r2SCAN run on Zn2SiO4-III (space group Pnma), (100) surface finished: surface energy = 0.96 J m-2
r²SCAN+rVV10 run on ZnSmCsTe3 (130) (space group Cmcm, no. 63) finished: surface energy = 0.36 J m-2
r²SCAN+rVV10 run on CsI4 (100) (space group P21/c, no. 14) finished: surface energy = 0.18 J m-2
r2SCAN run on NiFeSi (112) (space group Pnma, no. 62) finished: surface energy = 2.00 J m-2
r2SCAN run on MgHf3N (space group Pm-3m), (111) surface finished: surface energy = 1.83 J m-2
r2SCAN run on Al2Fe3Si3 (010) (space group P-1, no. 2), without spin polarization finished: surface energy = 2.00 J m-2
r2SCAN run on Os2Bi2O7 pyrochlore (331) finished: surface energy = 0.87 J m-2
r2SCAN run on InEr3S6 (100) (space group Pnnm, no. 58) finished: surface energy = 0.48 J m-2
r²SCAN+U run on spinel Mg2GeO4 (210) finished: surface energy = 1.92 J m-2
r2SCAN run on Pd8Ge2As (space group R-3c), (01-12) surface finished: surface energy = 1.29 J m-2
r2SCAN run on Sn4As3 (10-17) (space group R-3m, no. 166) finished: surface energy = 0.38 J m-2
r²SCAN+rVV10 run on beta-V2Zn2O7 (110) finished: surface energy = 0.67 J m-2
r²SCAN+rVV10 run on Sc3Se2S2 (101) (space group C2/m, no. 12) finished: surface energy = 0.74 J m-2
r2SCAN run on Hf5Te (100) (space group C2/m, no. 12) finished: surface energy = 1.37 J m-2
r2SCAN run on Cu2PbSiS4 (01-11) (space group P3221, no. 154) finished: surface energy = 0.36 J m-2
r²SCAN+rVV10 run on SbTe2 (20-21) (space group P-3m1, no. 164) (remark: perhaps lowered by a distortion) finished: surface energy = 0.26 J m-2